Q: What does r2SCAN give for monoclinic Pb3Mg2S5 (lead magnesium sulfide) (C2/m, monoclinic)?
A: The formation energy is -0.99 eV/atom.